First-principles data

Within MACE-MPA-0 (machine-learned potential), CaFeSb2O6 (R3) is found to have a bulk elastic modulus of 86 GPa.